Calculated properties

AbA–BcB–CaC–BcB–CaC–BcB-stacked 6-layer WS2 slab, atomic planes listed from the bottom, A/B/C for anions and a/b/c for cations; HSE06 on r2SCAN+rVV10 geometries (remark: not checked against measurements); share of the conduction band minimum on layer 5 from the bottom: 0.00 %; share of the conduction band minimum on layer 6 from the bottom: 0.00 %